rhombohedral Pd2PtCu4 (space group R-3m) | DFT-r2SCAN | bulk modulus K: 184 GPa
tetragonal LiSrCdInSe4 (space group I-4) | DFT-r2SCAN | cell volume per atom: 27 A^3/atom
monoclinic NaCa3CoO6 (space group C2) | DFT-r2SCAN (remark: the magnetic order is undecided) | largest site-resolved magnetic moment: 1.50 μB | spontaneous magnetization: 0.16 T | ferromagnetic stabilization energy relative to the lowest competing magnetic order: 1 meV per magnetic atom
Zr6Pd2Zn (space group I4/mmm), (107) surface | DFT-r2SCAN | surface energy σ: 1.7 J m⁻²
triclinic Lu7SnW11SbO48 (space group P1) | DFT-r2SCAN | shear modulus G: 21 GPa | E-modulus: 51 GPa
trigonal W18TcS35 (space group P3m1) | r²SCAN+rVV10 | mass density: 7.77 g/cm³ | decomposition energy ΔEd (compound minus competing phases): 55 meV per atom | cohesive energy: 5.75 eV atom⁻¹
MgRhP (space group Pnma), (001) surface | DFT-r2SCAN | work function: 3.5 eV
monoclinic Li2SnO3 (space group C2/m) | DFT-r2SCAN | net spin moment: 0.0 μB per atom
ScMnP (space group P-62m) | DFT-r2SCAN | largest site-resolved magnetic moment: 3.29 μB | spontaneous magnetization: 0.73 T | absolute value of the spin polarization at EF: 64 % | ferromagnetic stabilization energy relative to the lowest competing magnetic order: 43 meV per magnetic atom
K2La3As3 (space group P63/mcm), no spin | r²SCAN+rVV10 | cell volume per atom: 30 A^3/atom
monoclinic K2Sc12Ge3S12 (space group C2/m) | DFT-r2SCAN | bulk modulus K: 61 GPa
trigonal Hf9ZrInGa3C6Sb (space group P3m1) | DFT-r2SCAN | shear modulus G: 97 GPa | E-modulus: 237 GPa
K2MgHfTe4 (space group P2/m) | r²SCAN+rVV10 | shear modulus G: 20 GPa | E-modulus: 50 GPa
triclinic Ag23PbZnO4(PO4)7 (space group P1) | r²SCANh | formation enthalpy: -1.2 eV atom⁻¹
monoclinic YCu2O4 (space group C2/c) | r²SCAN+U | shear modulus G: 72 GPa | E-modulus: 191 GPa
tetragonal Ir2AgP2Cl (space group P4/nmm) | DFT-r2SCAN (remark: with spin-orbit coupling) | decomposition energy ΔEd (compound minus competing phases): 112 meV per atom
SrLaMgFeO6 (space group P21/m) | r²SCAN+rVV10 | formation enthalpy: -2.8 eV atom⁻¹
orthorhombic CaLuAlO4 (space group Pnma), (121)-oriented surface | DFT-r2SCAN | surface energy σ: 1.2 J m⁻²
orthorhombic Ca3GeSe2S2 (space group Cmc21) | G0W0 from r²SCAN (with r²SCAN's spin-orbit coupling added) | minimum vertical band gap from one-shot GW with spin-orbit coupling: 1.93 eV | theoretical G0W0+SOC direct–fundamental gap difference: 0.00 eV
tetragonal Co2Ni3P3 (space group I4/mmm) | DFT-r2SCAN | mass density: 6.51 g/cm³ | decomposition energy ΔEd (compound minus competing phases): 22 meV per atom | cohesive energy: 4.69 eV atom⁻¹ | total DOS at the Fermi energy: 0.52 per eV per atom
TeClF5 (space group P1), (1-11) surface | r²SCAN+rVV10 | surface energy σ: 0.1 J m⁻²
BaCd2O3 (space group Immm), (103) surface | DFT-r2SCAN | surface energy σ: 0.8 J m⁻²
orthorhombic Ca3Ga4O9 (space group Cmm2) | a calculation of effective masses (r²SCAN on HSE06's structure, without spin-orbit coupling) | energy separation between the CBM and the opposite-spin conduction band edge: 0.00 eV | energy separation to the next conduction band at the CBM: 1.91 eV | minimum energy spacing between the highest and second-highest valence bands near the band edge: 0.00 eV | hole effective mass in the lightest direction: 2.32 m₀ | depth of the highest opposite-spin valence state below the valence band maximum: 0.00 eV | energy separation between the highest and second-highest valence bands at the VBM k-point: 0.20 eV
Sr2Zr5N8 (space group C2/m) | DFT-r2SCAN | net spin moment: 0.0 μB per atom
trigonal IrSnGe3 (space group P3121) | DFT-r2SCAN | shear modulus G: 55 GPa | E-modulus: 141 GPa
triclinic Tl23Cu8TcBr48 (space group P-1) | r²SCAN+U+rVV10 | cell volume per atom: 29 A^3/atom
tetragonal Mn3Ga (space group I4/mmm), (001)-oriented surface | DFT-r2SCAN | surface energy σ: 1.6 J m⁻²
hexagonal Zr8Al5N4 (space group P63/m) | DFT-r2SCAN | formation enthalpy: -1.1 eV atom⁻¹
Pd2SbTe3 (space group Cm), (111) surface, sites: 1 | RPA, on RPBE's structures | adsorption energy ΔE_ads of O at the random-phase approximation (RPA) level: 1.53 eV
orthorhombic ZrVSi (space group Pnma) | DFT-r2SCAN | net spin moment: 0.0 μB per atom
MnRhTe4 (space group P21/c) | DFT-r2SCAN | formation enthalpy: -0.4 eV atom⁻¹
tetragonal Ni6PtGe (space group P4/mmm), hydrogen interstitial (H_i) | DFT-r2SCAN (remark: in a cell of 16 atoms) | binding energy of a single interstitial H atom: 0.00 eV | volume occupied by a single inserted H atom: 1.7 Å3